r²SCAN+rVV10 gives a ferroelectric o-phase (Pca21) ZrO₂ (001) layer between two grounded Au (111) contacts (8 cation planes thick, fcc Au strained to fit the film, abrupt single-domain model, polarization counted from cubic fluorite, at the interface that the polarization points toward) (remark: not checked against measurements; an electrode reconstructed; the film reconstructed here) an areal density of contacts from the film's Zr to the electrode's Au of 22.5 per nm², a shortest length of contacts from the film's Zr to the electrode's Au of 2.89 Å and a mean length of contacts from the film's Zr to the electrode's Au of 3.25 Å.